Calculated properties

r²SCAN on r²SCAN+rVV10 geometries predicts that reacted WF6 (split into F5OW (with O from the slab, on Hf) and F (on Hf)) on clean monoclinic HfO$_{2}$(001) surface (adsorbed at an areal density of 0.95/nm²) (remark: the surface is metastable, as it has a lower form; other products may be lower) has a shift of the vacuum level by the adsorbate (relative to the adsorbate-free surface) of 0.07 eV.